Computed values

formula & space group & theory & volume [Å³ per atom] \\
\hline
Al$_8$P$_2$N$_3$Sb$_3$ & P3m1 & MACE-MPA-0 (machine-learned potential) & 18.7 \\
HfTiC2 & R-3m & r²SCAN & 11.3 \\